{"formula": "LuAsS2", "sg": "Cm", "xc": "HISS", "computed minimum direct energy gap [eV]": 2.206}
{"formula": "tetragonal ordered Ge0.2Si0.8", "sg": "I-4m2, #119", "case": "at 1 gigapascals", "xc": "evGW@r²SCAN", "computed minimum direct energy gap [eV]": 1.131}
{"formula": "orthorhombic Ga3AlPAs3", "sg": "Pmm2, #25", "xc": "TASK", "computed minimum direct energy gap [eV]": 2.043}
{"formula": "K3NaO2", "sg": "P-4m2", "xc": "LDA", "computed minimum direct energy gap [eV]": 1.660}